optB86b-vdW predicts that an untwisted (0°) bilayer of MgBr$_{2}$ atop HfSe$_{2}$ under in-plane interlayer translation from AbC AbC to AbC BcA (stacking sequence read from the bottom up, capital letters denote anions, lattice-matched by strain) (remark: not checked against measurements) has a lattice constant of 3.763 Å, a change in the electrostatic potential step (vacuum above minus below) of -51.1 mV and a switchable 2D polarization (half the magnitude of the change in the vertical dipole per area) of 0.226 pC/m. optB86b-vdW predicts that the AcBbA BcCaB to AcBbA CaAbC sliding transition in a bilayer of α-In$_{2}$Se$_{3}$-type In$_{2}$S$_{3}$ with the fourfold sides facing (anion sites in capitals, lowest plane first, at a biaxial strain of -2%) (remark: not checked against measurements; a layer's own planes slip at some shifts, so it may keep its form only by symmetry) has a lattice constant (fixed at the lone layer's with this strain) of 3.805 Å, a change in the electrostatic potential step (vacuum above minus below) of -0.7 mV, a switchable 2D polarization (half the magnitude of the change in the vertical dipole per area) of 0.003 pC/m and a peak interlayer shear stress of 322 MPa. r²SCAN+rVV10 gives a parallel bilayer of WSi2N4 sliding from AbBcBbA BcCaCcB to AbBcBbA CaAbAaC stacking (under a vertical pressure of 8 GPa, sites lettered from the bottom, anions in capitals) (remark: not checked against measurements) a lattice constant (fixed at the lone layer's) of 2.895 Å, a change in the electrostatic potential step (vacuum above minus below) of -678.8 mV, a switchable 2D polarization (half the magnitude of the change in the vertical dipole per area) of 3.005 pC/m, a sliding barrier of 38.82 meV per unit cell, a sliding barrier per area of 5.347 meV/Å² and a peak interlayer shear stress of 1598 MPa. rev-vdW-DF2 predicts that bilayer MgBr$_{2}$ in antiparallel alignment as it slides from the AbC AcB to the AbC BaC configuration (site letters run upward through the stack, cations lowercase and anions uppercase) (remark: not checked against measurements) has a lattice constant (fixed at the lone layer's) of 3.833 Å, a change in the electrostatic potential step (vacuum above minus below) of 3.5 mV, a switchable 2D polarization (half the magnitude of the change in the vertical dipole per area) of 0.016 pC/m, a 2D elastic constant C11 of one layer of 36.8 N/m and a 2D elastic constant C12 of one layer of 9.2 N/m.